{"compound": "Bi12 O20 Ta1", "space_group": "I23, cubic", "method": "r2SCAN+rVV10", "ρ_calc [g/cm^3]": 9.34, "energy relative to competing phases [meV/atom]": 43, "cohesive energy per atom [eV/atom]": 4.40, "electronic density of states at the Fermi level N(EF) [per eV per atom]": 0.14}
{"compound": "ScTa2C3", "space_group": "C2/m", "method": "r2SCAN", "ρ_calc [g/cm^3]": 10.74, "energy relative to competing phases [meV/atom]": -15, "cohesive energy per atom [eV/atom]": 7.97, "electronic density of states at the Fermi level N(EF) [per eV per atom]": 0.23}
{"compound": "CoTaTe4", "space_group": "Pmn21", "method": "r2SCAN+rVV10", "ρ_calc [g/cm^3]": 8.14, "energy relative to competing phases [meV/atom]": 9, "cohesive energy per atom [eV/atom]": 4.19, "electronic density of states at the Fermi level N(EF) [per eV per atom]": 0.14}
{"compound": "orthorhombic GeS", "space_group": "Pnma", "method": "r2SCAN", "ρ_calc [g/cm^3]": 3.93, "energy relative to competing phases [meV/atom]": 44, "cohesive energy per atom [eV/atom]": 3.67, "expt.": "density 4.24 g/cm³ (orthorhombic, single crystal, calculated from X-ray cell), cohesive energy 715 kJ/mol (heats of formation)"}
{"compound": "Be3 Fe2 Ta1", "space_group": "P6/mmm, hexagonal", "method": "PBEsol", "ρ_calc [g/cm^3]": 8.58, "energy relative to competing phases [meV/atom]": 130, "electronic density of states at the Fermi level N(EF) [per eV per atom]": 0.74}
{"compound": "As2 Os1 Se1", "space_group": "P2_1/c, monoclinic", "method": "PBEsol", "ρ_calc [g/cm^3]": 8.96, "energy relative to competing phases [meV/atom]": -2, "electronic density of states at the Fermi level N(EF) [per eV per atom]": 0.00}
{"compound": "Cu3 Rh8", "space_group": "R-3m, rhombohedral", "method": "r2SCAN", "ρ_calc [g/cm^3]": 11.57, "energy relative to competing phases [meV/atom]": 28, "cohesive energy per atom [eV/atom]": 4.99, "electronic density of states at the Fermi level N(EF) [per eV per atom]": 1.01}
{"compound": "O32 Ti17", "space_group": "C2/m, monoclinic", "method": "r2SCAN", "ρ_calc [g/cm^3]": 3.98, "energy relative to competing phases [meV/atom]": 23, "cohesive energy per atom [eV/atom]": 6.76, "electronic density of states at the Fermi level N(EF) [per eV per atom]": 0.10}
{"compound": "Mg2 Mn1 N2", "space_group": "C2/m, monoclinic", "method": "r2SCAN+rVV10", "ρ_calc [g/cm^3]": 3.74, "energy relative to competing phases [meV/atom]": 71, "cohesive energy per atom [eV/atom]": 4.13}
{"compound": "NiAl3Si2O10", "space_group": "Pca21", "method": "r2SCAN", "ρ_calc [g/cm^3]": 3.51, "energy relative to competing phases [meV/atom]": 38, "cohesive energy per atom [eV/atom]": 6.14}
{"compound": "Ga1 V2", "space_group": "P4/nmm, tetragonal", "method": "r2SCAN", "ρ_calc [g/cm^3]": 6.56, "energy relative to competing phases [meV/atom]": 187, "cohesive energy per atom [eV/atom]": 4.16, "electronic density of states at the Fermi level N(EF) [per eV per atom]": 0.42}
{"compound": "Lu6Nb2C7", "space_group": "Fm-3m", "method": "r2SCAN", "ρ_calc [g/cm^3]": 10.31, "energy relative to competing phases [meV/atom]": 61, "cohesive energy per atom [eV/atom]": 6.68, "electronic density of states at the Fermi level N(EF) [per eV per atom]": 0.26}
{"compound": "Li2 Mg11 N12 Sr3 Y2", "space_group": "C2/m, monoclinic", "method": "r2SCAN", "ρ_calc [g/cm^3]": 3.75, "energy relative to competing phases [meV/atom]": 60, "cohesive energy per atom [eV/atom]": 4.05}
{"compound": "Ra4TiO6", "space_group": "R-3c", "method": "r2SCAN", "ρ_calc [g/cm^3]": 8.33, "energy relative to competing phases [meV/atom]": 102, "cohesive energy per atom [eV/atom]": 5.36}
{"compound": "Cs7 In1 Se16 Zn12", "space_group": "P1, triclinic", "method": "r2SCAN+rVV10", "ρ_calc [g/cm^3]": 5.13, "energy relative to competing phases [meV/atom]": 35, "cohesive energy per atom [eV/atom]": 3.01}
{"compound": "O16 Sb1 Sc3 Ti5", "space_group": "C2/m, monoclinic", "system": "spin-unpolarized", "method": "r2SCAN", "ρ_calc [g/cm^3]": 3.98, "cohesive energy per atom [eV/atom]": 6.59}
{"compound": "CsZr8Se9", "space_group": "P-6m2", "method": "r2SCAN", "ρ_calc [g/cm^3]": 6.72, "cohesive energy per atom [eV/atom]": 5.35, "electronic density of states at the Fermi level N(EF) [per eV per atom]": 0.241}
{"compound": "Sc5Ru4Ga", "space_group": "Cmmm", "method": "r2SCAN", "ρ_calc [g/cm^3]": 6.95, "energy relative to competing phases [meV/atom]": 11, "cohesive energy per atom [eV/atom]": 5.45, "electronic density of states at the Fermi level N(EF) [per eV per atom]": 0.38}
{"compound": "BaIrGe3", "space_group": "Cmcm", "method": "r2SCAN", "ρ_calc [g/cm^3]": 8.33, "energy relative to competing phases [meV/atom]": -30, "cohesive energy per atom [eV/atom]": 4.73, "electronic density of states at the Fermi level N(EF) [per eV per atom]": 0.33}
{"compound": "B1 Gd1 O5 Si1", "space_group": "P2_1/c, monoclinic", "method": "r2SCAN", "ρ_calc [g/cm^3]": 5.31, "energy relative to competing phases [meV/atom]": -2, "cohesive energy per atom [eV/atom]": 6.84}
{"compound": "Ni2ZnSn2", "space_group": "P-3m1", "method": "r2SCAN", "ρ_calc [g/cm^3]": 8.55, "energy relative to competing phases [meV/atom]": 39, "cohesive energy per atom [eV/atom]": 3.62, "electronic density of states at the Fermi level N(EF) [per eV per atom]": 0.24}
{"compound": "MnNi2", "space_group": "C2/m", "method": "r2SCAN", "ρ_calc [g/cm^3]": 8.38, "energy relative to competing phases [meV/atom]": 32, "cohesive energy per atom [eV/atom]": 4.38, "electronic density of states at the Fermi level N(EF) [per eV per atom]": 0.57}
{"compound": "Be3 Te4 Zn1", "space_group": "I-42m, tetragonal", "method": "r2SCAN+rVV10", "ρ_calc [g/cm^3]": 5.27, "energy relative to competing phases [meV/atom]": 10, "cohesive energy per atom [eV/atom]": 3.39}
{"compound": "B2 O6 S1", "space_group": "C2/m, monoclinic", "method": "r2SCAN+rVV10", "ρ_calc [g/cm^3]": 2.06, "energy relative to competing phases [meV/atom]": 61, "cohesive energy per atom [eV/atom]": 5.58}